Calculated properties

A (001) slab of Nb2S (niobium sulfide) (C2/m) was studied in r²SCAN, where its surface energy equals 0.89 J/m². A (111) slab of AgMgInSe3 (silver magnesium indium selenide) (Cm) was studied in r2SCAN+rVV10, where its surface energy equals 0.57 J/m². The (100) surface of Tb3InC (Pm-3m) was studied in r²SCAN, where its surface energy equals 1.20 J/m². A (100) slab of Lu2MgSe4 (lutetium magnesium selenide) (Fd-3m) was studied in r²SCAN (remark: may be polar), where its surface energy equals 0.76 J/m². Within r²SCAN, a (11-2) slab of AlTi8Nb8Sb7O48 (P1) is found to have a surface energy of 0.88 J/m². Within r2SCAN+rVV10, a (100) slab of Cs2Ge2S5 (C2/c) is found to have a surface energy of 0.20 J/m². Within r²SCAN, the (100) surface of Ca16TiGe15N32 (I-4) (remark: perhaps lowered by a distortion) is found to have a surface energy of 2.31 J/m². Experimentally, Fe (γ, Fm-3m) has a mean surface energy of 2.15 J/m² (high temperature, near melting point). A (110) slab of fcc Fe was studied in r²SCAN, where its surface energy equals 2.38 J/m².